Calculated properties

the aqueous cleavage of the Si-N bond of Si(OSiH3)(NH2)2-NHSiH3 (a cluster model of silicon oxynitride) by H2PO4⁻, 3 further explicit waters, etchant at 1 mol/L, associative path | ωB97M-V/SMD//B3LYP-D4 (remark: this method missed its lab check; the change with temperature is unreliable; ωB97M-V's Si-N barriers are far below those from measured etch rates) | Gibbs energy barrier at 80 °C (largest rise from the reactants or any minimum reached first) 44.1 kJ/mol | log10 of the Eyring rate per bond in s⁻¹ (80 °C, 1 mol/L of etchant) 6.4 | Gibbs energy barrier at 160 °C (largest rise from the reactants or any minimum reached first) 60.3 kJ/mol | log10 of the Eyring rate per bond in s⁻¹ (160 °C, 1 mol/L of etchant) 5.7